DFT results

Compound  Symmetry  Functional  Shear modulus [GPa]  Young's modulus [GPa]  lab value
rutile GeO<sub>2</sub>  P4<sub>2</sub>/mnm, tetragonal  DFT (LDA)  141  357  shear modulus 150.8 GPa (rutile structure, 298 K, isotropic average), Young's modulus 378 GPa (tetragonal)
CaPd<sub>4</sub>Au<sub>3</sub>  Pmma, orthorhombic  DFT-r2SCAN  36  97  -